DD-r²SCANH gives tetragonal Cs2SCl4IBr (I4mm, no. 107) a computed smallest direct gap of 3.570 eV. hybrid DFT (HSE06) gives orthorhombic Mg2Cd3Se2Te3 (Imm2, no. 44) a computed smallest direct gap of 1.913 eV.